First-principles data

Task: estimate the transition-state theory with Eckart tunneling on PW6B95-D3(BJ)//ωB97X-D3(BJ) result for the gas-phase ligand exchange TiF4 + SiCl4 → TiClF3 + SiCl3F (remark: not checked against measurements).
Answer: log10(k∞/cm³ molecule⁻¹ s⁻¹) at 100 °C -24.7, log10(k∞/cm³ molecule⁻¹ s⁻¹) at 200 °C -22.4, log10(k∞/cm³ molecule⁻¹ s⁻¹) at 300 °C -21.0 and log10(k∞/cm³ molecule⁻¹ s⁻¹) at 400 °C -19.9

Q: What does transition-state theory with Eckart tunneling on CCSD(T)//ωB97X-D3(BJ) give for the gas-phase ligand exchange SiF4 + BH3 → SiHF3 + BH2F (remark: not checked against measurements)?
A: The log10(k∞/cm³ molecule⁻¹ s⁻¹) at 100 °C is -23.2, the log10(k∞/cm³ molecule⁻¹ s⁻¹) at 200 °C is -21.0, the log10(k∞/cm³ molecule⁻¹ s⁻¹) at 300 °C is -19.5 and the log10(k∞/cm³ molecule⁻¹ s⁻¹) at 400 °C is -18.5.

Task: estimate the transition-state theory with Eckart tunneling on ωB97M-V//ωB97X-D3(BJ) result for the WOCl3 + CH3Cl abstraction channel of the gas-phase WOCl4 + CH3 reaction (remark: not checked against measurements; strong spin-orbit coupling is left out).
Answer: log10(k∞/cm³ molecule⁻¹ s⁻¹) at 100 °C -14.4, log10(k∞/cm³ molecule⁻¹ s⁻¹) at 200 °C -13.9, log10(k∞/cm³ molecule⁻¹ s⁻¹) at 300 °C -13.6 and log10(k∞/cm³ molecule⁻¹ s⁻¹) at 400 °C -13.3

Task: estimate the transition-state theory with Eckart tunneling on PW6B95-D3(BJ)//ωB97X-D3(BJ) result for the ligand-exchange pathway from NbBr5 + Si2H6 to NbHBr4 + SiH3SiH2Br in the gas phase (remark: not checked against measurements).
Answer: log10(k∞/cm³ molecule⁻¹ s⁻¹) at 100 °C -22.3, log10(k∞/cm³ molecule⁻¹ s⁻¹) at 200 °C -20.7, log10(k∞/cm³ molecule⁻¹ s⁻¹) at 300 °C -19.6 and log10(k∞/cm³ molecule⁻¹ s⁻¹) at 400 °C -18.9

Q: What does transition-state theory with Eckart tunneling on PBE0-D3(BJ)//ωB97X-D3(BJ) give for the gas-phase abstraction Ir(EtCp)(cod) + H → Ir(cyclo[CH2CH2CHCHCH2CHCHCH])(EtCp) + H2 (cod: 1,5-cyclooctadiene) (remark: not checked against measurements)?
A: The log10(k∞/cm³ molecule⁻¹ s⁻¹) at 100 °C is -11.3, the log10(k∞/cm³ molecule⁻¹ s⁻¹) at 200 °C is -11.1, the log10(k∞/cm³ molecule⁻¹ s⁻¹) at 300 °C is -11.0 and the log10(k∞/cm³ molecule⁻¹ s⁻¹) at 400 °C is -10.9.

Task: estimate the transition-state theory with Eckart tunneling on r2SCAN-D4//ωB97X-D3(BJ) result for the gas-phase oxidative addition of CH3OH to PtCl2(CO) to form PtH(CH3O)Cl2(CO) (remark: the same calculation in ωB97M-V missed its lab check on rates; may be far slower at low pressure; the pair may be trapped as a complex).
Answer: log10(k∞/cm³ molecule⁻¹ s⁻¹) at 100 °C -20.7, log10(k∞/cm³ molecule⁻¹ s⁻¹) at 200 °C -19.4, log10(k∞/cm³ molecule⁻¹ s⁻¹) at 300 °C -18.4 and log10(k∞/cm³ molecule⁻¹ s⁻¹) at 400 °C -17.8

Q: What does transition-state theory with Eckart tunneling on ωB97M-V//ωB97X-D3(BJ) give for the gas-phase oxidative addition of NH3 to Pt(CH3)2(CO) to form PtH(CH3)2(NH2)(CO) (remark: this method missed its lab check on rates; may be far slower at low pressure)?
A: The log10(k∞/cm³ molecule⁻¹ s⁻¹) at 100 °C is -27.8, the log10(k∞/cm³ molecule⁻¹ s⁻¹) at 200 °C is -24.8, the log10(k∞/cm³ molecule⁻¹ s⁻¹) at 300 °C is -22.8 and the log10(k∞/cm³ molecule⁻¹ s⁻¹) at 400 °C is -21.3.

Q: What does transition-state theory with Eckart tunneling on PW6B95-D3(BJ)//ωB97X-D3(BJ) give for the gas-phase oxidative addition of HI to Co(CO)3 to form CoHI(CO)3 (remark: the same calculation in ωB97M-V missed its lab check on rates; overstated, as the saddle lies below the reactants; may be far slower at low pressure)?
A: The log10(k∞/cm³ molecule⁻¹ s⁻¹) at 100 °C is -9.9, the log10(k∞/cm³ molecule⁻¹ s⁻¹) at 200 °C is -10.3, the log10(k∞/cm³ molecule⁻¹ s⁻¹) at 300 °C is -10.6 and the log10(k∞/cm³ molecule⁻¹ s⁻¹) at 400 °C is -10.9.

Task: estimate the transition-state theory with Eckart tunneling on ωB97M-V//ωB97X-D3(BJ) result for the gas-phase ligand exchange Nb(CH3O)5 + Si2H6 → NbH(CH3O)4 + CH3OSiH2SiH3 (remark: not checked against measurements).
Answer: log10(k∞/cm³ molecule⁻¹ s⁻¹) at 100 °C -19.9, log10(k∞/cm³ molecule⁻¹ s⁻¹) at 200 °C -19.0, log10(k∞/cm³ molecule⁻¹ s⁻¹) at 300 °C -18.4 and log10(k∞/cm³ molecule⁻¹ s⁻¹) at 400 °C -18.0

Task: estimate the transition-state theory with Eckart tunneling on PW6B95-D3(BJ)//ωB97X-D3(BJ) result for RhCl(PF3)2 + HCOOH → Rh(HCOO)(PF3)2 + HCl (gas-phase protonolysis) (remark: the same calculation in ωB97M-V missed its lab check on rates; overstated, as the saddle lies below the reactants).
Answer: log10(k∞/cm³ molecule⁻¹ s⁻¹) at 100 °C -11.9, log10(k∞/cm³ molecule⁻¹ s⁻¹) at 200 °C -12.6, log10(k∞/cm³ molecule⁻¹ s⁻¹) at 300 °C -13.0 and log10(k∞/cm³ molecule⁻¹ s⁻¹) at 400 °C -13.3

Q: What does transition-state theory with Eckart tunneling on ωB97M-V//ωB97X-D3(BJ) give for the gas-phase protolysis SiH3N(CH3)2 + HCOOH → SiH2(N(CH3)2)(OCHO) + H2 (remark: this method missed its lab check on rates)?
A: The log10(k∞/cm³ molecule⁻¹ s⁻¹) at 100 °C is -27.2, the log10(k∞/cm³ molecule⁻¹ s⁻¹) at 200 °C is -24.7, the log10(k∞/cm³ molecule⁻¹ s⁻¹) at 300 °C is -23.0 and the log10(k∞/cm³ molecule⁻¹ s⁻¹) at 400 °C is -21.8.

Q: What does transition-state theory with Eckart tunneling on PW6B95-D3(BJ)//ωB97X-D3(BJ) give for the ZrF3 + SiH3F abstraction channel of the gas-phase ZrF4 + SiH3 reaction (remark: not checked against measurements)?
A: The log10(k∞/cm³ molecule⁻¹ s⁻¹) at 100 °C is -17.0, the log10(k∞/cm³ molecule⁻¹ s⁻¹) at 200 °C is -16.1, the log10(k∞/cm³ molecule⁻¹ s⁻¹) at 300 °C is -15.4 and the log10(k∞/cm³ molecule⁻¹ s⁻¹) at 400 °C is -15.0.

Q: What does transition-state theory with Eckart tunneling on ωB97M-V//ωB97X-D3(BJ) give for the SiF3 + CH3F abstraction channel of the gas-phase SiF4 + CH3 reaction?
A: The log10(k∞/cm³ molecule⁻¹ s⁻¹) at 100 °C is -50.1, the log10(k∞/cm³ molecule⁻¹ s⁻¹) at 200 °C is -42.1, the log10(k∞/cm³ molecule⁻¹ s⁻¹) at 300 °C is -36.8 and the log10(k∞/cm³ molecule⁻¹ s⁻¹) at 400 °C is -33.1.

Q: What does transition-state theory with Eckart tunneling on PBE0-D3(BJ)//ωB97X-D3(BJ) give for the gas-phase conversion of SiF4 to SiH3SiF3 via silylation by Si2H6 with release of SiH3F (remark: not checked against measurements)?
A: The log10(k∞/cm³ molecule⁻¹ s⁻¹) at 100 °C is -45.7, the log10(k∞/cm³ molecule⁻¹ s⁻¹) at 200 °C is -39.0, the log10(k∞/cm³ molecule⁻¹ s⁻¹) at 300 °C is -34.5 and the log10(k∞/cm³ molecule⁻¹ s⁻¹) at 400 °C is -31.4.

Task: estimate the transition-state theory with Eckart tunneling on r2SCAN-D4//ωB97X-D3(BJ) result for the ligand-exchange pathway from WOCl4 + Al(C2H5)3 to WO(C2H5)Cl3 + Al(C2H5)2Cl in the gas phase (remark: not checked against measurements; overstated, as the saddle lies below the reactants).
Answer: log10(k∞/cm³ molecule⁻¹ s⁻¹) at 100 °C -14.6, log10(k∞/cm³ molecule⁻¹ s⁻¹) at 200 °C -14.9, log10(k∞/cm³ molecule⁻¹ s⁻¹) at 300 °C -15.1 and log10(k∞/cm³ molecule⁻¹ s⁻¹) at 400 °C -15.1

Task: estimate the transition-state theory with Eckart tunneling on r2SCAN-D4//ωB97X-D3(BJ) result for the gas-phase reaction MoO2Br2 + Si(NH2)4 → MoO2(NHSi(NH2)3)Br + HBr (second reactant: a molecular model of an amino group; surface modeled: silicon nitride) (remark: not checked against measurements; the pair has a much lower bound form, so the molecule may stay on the site instead; another of the model's groups binds in the highest saddle, which may lie too low).
Answer: log10(k∞/cm³ molecule⁻¹ s⁻¹) at 100 °C -14.3, log10(k∞/cm³ molecule⁻¹ s⁻¹) at 200 °C -14.6, log10(k∞/cm³ molecule⁻¹ s⁻¹) at 300 °C -14.8 and log10(k∞/cm³ molecule⁻¹ s⁻¹) at 400 °C -15.0

Q: What does transition-state theory with Eckart tunneling on PBE0-D3(BJ)//ωB97X-D3(BJ) give for NbBr5 + HCl → NbBr4Cl + HBr (gas-phase protonolysis) (remark: the same calculation in ωB97M-V missed its lab check on rates)?
A: The log10(k∞/cm³ molecule⁻¹ s⁻¹) at 100 °C is -15.2, the log10(k∞/cm³ molecule⁻¹ s⁻¹) at 200 °C is -14.7, the log10(k∞/cm³ molecule⁻¹ s⁻¹) at 300 °C is -14.4 and the log10(k∞/cm³ molecule⁻¹ s⁻¹) at 400 °C is -14.2.

Q: What does transition-state theory with Eckart tunneling on r2SCAN-D4//ωB97X-D3(BJ) give for the gas-phase reaction Si(CH3)3(OCH3) + SiH(OSiH3)3 → Si(CH3)3(Si(OSiH3)3) + CH3OH (second reactant: a molecular model of a hydride; surface modeled: silica) (remark: not checked against measurements)?
A: The log10(k∞/cm³ molecule⁻¹ s⁻¹) at 100 °C is -52.8, the log10(k∞/cm³ molecule⁻¹ s⁻¹) at 200 °C is -45.0, the log10(k∞/cm³ molecule⁻¹ s⁻¹) at 300 °C is -39.8 and the log10(k∞/cm³ molecule⁻¹ s⁻¹) at 400 °C is -36.2.

Task: estimate the transition-state theory with Eckart tunneling on r2SCAN-D4//ωB97X-D3(BJ) result for the gas-phase conversion of MoO2F2 to MoO2(SiCl3)F via silylation by SiHCl3 with release of HF (remark: not checked against measurements).
Answer: log10(k∞/cm³ molecule⁻¹ s⁻¹) at 100 °C -38.1, log10(k∞/cm³ molecule⁻¹ s⁻¹) at 200 °C -33.2, log10(k∞/cm³ molecule⁻¹ s⁻¹) at 300 °C -29.9 and log10(k∞/cm³ molecule⁻¹ s⁻¹) at 400 °C -27.6

Q: What does transition-state theory with Eckart tunneling on r2SCAN-D4//ωB97X-D3(BJ) give for the gas-phase reaction MoO2Br2 + SiF(OH)(OSiH3)2 → MoO2(OSiF(OSiH3)2)Br + HBr (second reactant: a molecular model of a silanol beside a fluoride; surface modeled: silica) (remark: not checked against measurements)?
A: The log10(k∞/cm³ molecule⁻¹ s⁻¹) at 100 °C is -22.1, the log10(k∞/cm³ molecule⁻¹ s⁻¹) at 200 °C is -21.1, the log10(k∞/cm³ molecule⁻¹ s⁻¹) at 300 °C is -20.4 and the log10(k∞/cm³ molecule⁻¹ s⁻¹) at 400 °C is -19.9.

Q: What does transition-state theory with Eckart tunneling on ωB97M-V//ωB97X-D3(BJ) give for the gas-phase reaction Ru(C2H5)Cp(CO)2 + cyclo[CH2SiH2CH2SiH2] → Ru(CH2SiH2CH2SiH2CH2CH3)Cp(CO)2 (second reactant: a molecular model of a carbosilane ring of two Si; surface modeled: a low-k organosilicate) (remark: not checked against measurements; part of the path wasn't followed, so the barrier may be higher)?
A: The log10(k∞/cm³ molecule⁻¹ s⁻¹) at 100 °C is -47.4, the log10(k∞/cm³ molecule⁻¹ s⁻¹) at 200 °C is -40.7, the log10(k∞/cm³ molecule⁻¹ s⁻¹) at 300 °C is -36.3 and the log10(k∞/cm³ molecule⁻¹ s⁻¹) at 400 °C is -33.2.

Task: estimate the transition-state theory with Eckart tunneling on PBE0-D3(BJ)//ωB97X-D3(BJ) result for the gas-phase reaction Si(CH3)3(N(CH3)2) + Si(OH)(OSiH3)3 → Si(OH)(CH3)3 + Si(OSiH3)3(N(CH3)2) (second reactant: a molecular model of a lone silanol; surface modeled: silica) (remark: not checked against measurements; part of the path wasn't followed, so the barrier may be higher).
Answer: log10(k∞/cm³ molecule⁻¹ s⁻¹) at 100 °C -30.2, log10(k∞/cm³ molecule⁻¹ s⁻¹) at 200 °C -27.9, log10(k∞/cm³ molecule⁻¹ s⁻¹) at 300 °C -26.4 and log10(k∞/cm³ molecule⁻¹ s⁻¹) at 400 °C -25.2

Q: What does transition-state theory with Eckart tunneling on PBE0-D3(BJ)//ωB97X-D3(BJ) give for the gas-phase abstraction TaH3Cp2 + H → TaH2Cp2 + H2 (remark: not checked against measurements; strong spin-orbit coupling is left out)?
A: The log10(k∞/cm³ molecule⁻¹ s⁻¹) at 100 °C is -9.7, the log10(k∞/cm³ molecule⁻¹ s⁻¹) at 200 °C is -9.8, the log10(k∞/cm³ molecule⁻¹ s⁻¹) at 300 °C is -9.8 and the log10(k∞/cm³ molecule⁻¹ s⁻¹) at 400 °C is -9.8.

Task: estimate the transition-state theory with Eckart tunneling on ωB97M-V//ωB97X-D3(BJ) result for the gas-phase reaction H2O + SiCl(OSiH3)3 → HCl + Si(OH)(OSiH3)3 (second reactant: a molecular model of a chloride; surface modeled: silica) (remark: not checked against measurements).
Answer: log10(k∞/cm³ molecule⁻¹ s⁻¹) at 100 °C -25.2, log10(k∞/cm³ molecule⁻¹ s⁻¹) at 200 °C -23.0, log10(k∞/cm³ molecule⁻¹ s⁻¹) at 300 °C -21.5 and log10(k∞/cm³ molecule⁻¹ s⁻¹) at 400 °C -20.4

Q: What does transition-state theory with Eckart tunneling on PW6B95-D3(BJ)//ωB97X-D3(BJ) (ωB97X-V for some structures) give for the gas-phase reaction WCl5 + cyclo[CH2SiH2CH2SiH2] → W(CH2SiH2CH2SiH2Cl)Cl4 (second reactant: a molecular model of a carbosilane ring of two Si; surface modeled: a low-k organosilicate) (remark: not checked against measurements; strong spin-orbit coupling is left out)?
A: The log10(k∞/cm³ molecule⁻¹ s⁻¹) at 100 °C is -24.2, the log10(k∞/cm³ molecule⁻¹ s⁻¹) at 200 °C is -22.2, the log10(k∞/cm³ molecule⁻¹ s⁻¹) at 300 °C is -20.9 and the log10(k∞/cm³ molecule⁻¹ s⁻¹) at 400 °C is -20.0.

Task: estimate the transition-state theory with Eckart tunneling on r2SCAN-D4//ωB97X-D3(BJ) result for SiHCl3 + HN(CH3)2 → SiHCl2N(CH3)2 + HCl (gas-phase protonolysis) (remark: the same calculation in ωB97M-V missed its lab check on rates).
Answer: log10(k∞/cm³ molecule⁻¹ s⁻¹) at 100 °C -16.4, log10(k∞/cm³ molecule⁻¹ s⁻¹) at 200 °C -16.0, log10(k∞/cm³ molecule⁻¹ s⁻¹) at 300 °C -15.8 and log10(k∞/cm³ molecule⁻¹ s⁻¹) at 400 °C -15.6

Task: estimate the transition-state theory with Eckart tunneling on r2SCAN-D4//ωB97X-D3(BJ) result for the gas-phase addition pathway from MoO2Cl2 + HCl to MoO(OH)Cl3 (remark: not checked against measurements; part of the path wasn't followed, so the barrier may be higher; may be far slower at low pressure).
Answer: log10(k∞/cm³ molecule⁻¹ s⁻¹) at 100 °C -20.0, log10(k∞/cm³ molecule⁻¹ s⁻¹) at 200 °C -18.6, log10(k∞/cm³ molecule⁻¹ s⁻¹) at 300 °C -17.7 and log10(k∞/cm³ molecule⁻¹ s⁻¹) at 400 °C -17.0

Q: What does transition-state theory with Eckart tunneling on PBE0-D3(BJ)//ωB97X-D3(BJ) give for the ligand-exchange pathway from MoO2F2 + AlH(CH3)2 to MoH(O)2F + Al(CH3)2F in the gas phase (remark: not checked against measurements; in ωB97M-V at 300 °C it's limited by collisions, so only an upper bound; overstated, as the saddle lies below the reactants)?
A: The log10(k∞/cm³ molecule⁻¹ s⁻¹) at 100 °C is -9.5, the log10(k∞/cm³ molecule⁻¹ s⁻¹) at 200 °C is -9.4, the log10(k∞/cm³ molecule⁻¹ s⁻¹) at 300 °C is -9.4 and the log10(k∞/cm³ molecule⁻¹ s⁻¹) at 400 °C is -9.3.

Task: estimate the transition-state theory with Eckart tunneling on PW6B95-D3(BJ)//ωB97X-D3(BJ) result for the ligand-exchange pathway from NbI5 + Si2H6 to NbHI4 + SiH3SiH2I in the gas phase (remark: not checked against measurements).
Answer: log10(k∞/cm³ molecule⁻¹ s⁻¹) at 100 °C -21.2, log10(k∞/cm³ molecule⁻¹ s⁻¹) at 200 °C -19.8, log10(k∞/cm³ molecule⁻¹ s⁻¹) at 300 °C -19.0 and log10(k∞/cm³ molecule⁻¹ s⁻¹) at 400 °C -18.3

Task: estimate the transition-state theory with Eckart tunneling on r2SCAN-D4//ωB97X-D3(BJ) result for the ligand-exchange pathway from Nb(CH3)3Cl2 + Si2H6 to NbH(CH3)2Cl2 + CH3SiH2SiH3 in the gas phase (remark: not checked against measurements).
Answer: log10(k∞/cm³ molecule⁻¹ s⁻¹) at 100 °C -31.5, log10(k∞/cm³ molecule⁻¹ s⁻¹) at 200 °C -28.1, log10(k∞/cm³ molecule⁻¹ s⁻¹) at 300 °C -25.9 and log10(k∞/cm³ molecule⁻¹ s⁻¹) at 400 °C -24.3

Q: What does transition-state theory with Eckart tunneling on PBE0-D3(BJ)//ωB97X-D3(BJ) give for the gas-phase reaction between RuCl2(CO)3 and atomic H yielding RuCl(CO)3 and HCl by abstraction (remark: not checked against measurements; in ωB97M-V at 300 °C it's limited by collisions, so only an upper bound; overstated, as the saddle lies below the reactants)?
A: The log10(k∞/cm³ molecule⁻¹ s⁻¹) at 100 °C is -8.7, the log10(k∞/cm³ molecule⁻¹ s⁻¹) at 200 °C is -8.6, the log10(k∞/cm³ molecule⁻¹ s⁻¹) at 300 °C is -8.6 and the log10(k∞/cm³ molecule⁻¹ s⁻¹) at 400 °C is -8.5.

Task: estimate the transition-state theory with Eckart tunneling on PBE0-D3(BJ)//ωB97X-D3(BJ) result for the gas-phase reaction Ru(tmm)(CO)2 + Si(NH2)(OSiH3)3 → RuH(NHSi(OSiH3)3)(tmm)(CO)2 (second reactant: a molecular model of an amino group on oxide; surface modeled: silicon oxynitride; tmm: trimethylenemethane) (remark: not checked against measurements; in ωB97M-V at 300 °C it's limited by the product's own Gibbs energy, so only an upper bound; the pair has a much lower bound form, so the molecule may stay on the site instead; a species has a lower, rearranged form; needs a change of spin, so may be far slower; a species is a high-lying triplet, not what would really form).
Answer: log10 of the high-pressure-limit rate constant (cm³ molecule⁻¹ s⁻¹) for the singlet pathway at 100 °C -35.9, log10 of the high-pressure-limit rate constant (cm³ molecule⁻¹ s⁻¹) for the singlet pathway at 200 °C -31.7, log10 of the high-pressure-limit rate constant (cm³ molecule⁻¹ s⁻¹) for the singlet pathway at 300 °C -28.8 and log10 of the high-pressure-limit rate constant (cm³ molecule⁻¹ s⁻¹) for the singlet pathway at 400 °C -26.8